At the r2SCAN meta-GGA level, CuRh$_6$Cr$_5$ (space group Immm) shows a resistivity–mean free path product along the worst axis of 16.3 ×10⁻¹⁶ Ω m².